Calculated properties

According to DFT (PBEsol), CuAl3 (P4/mmm) has a volume of 14.8 Å³/atom. At the LAK level, BaAg2GeS4 (I-42m, tetragonal) (ε_biax = +2% in the (001) plane) shows a calculated band gap of 1.14 eV. Experiment gives unstrained BaAg2GeS4 (tetragonal, I-42m) a band gap of 2.02 eV.